{"formula": "Ta(NH)Cl4(ads) → TaCl4(ads) + NH(ads) on ε-TaN(10-11) (N termination)", "xc": "rev-vdW-DF2", "remark": "the barrier may be far too high, as the path may not begin at the reactant's lowest pose", "Ta-N separation at the saddle point for the dissociating bond [Å]": 2.79, "ν_imag of the transition state (magnitude, slab frozen) [cm⁻¹]": 99, "Bader charge on the adsorbate in the transition state (net) [e]": -1.19, "ΔZPE‡ (forward) [eV]": 0.00}